Computed values

K₃CdIn₃Br₈ [R3̄m, No. 166] by r²SCAN+rVV10 -> d_NN(Cd–Br) 2.81 angstrom, d_NN(K–Br) 3.22 angstrom, d_NN(In–Br) 3.28 angstrom
Cs₂CaCu₃F₁₂ [R3̄m, No. 166] by r2SCAN -> cell volume per atom 15.7 Å^3/atom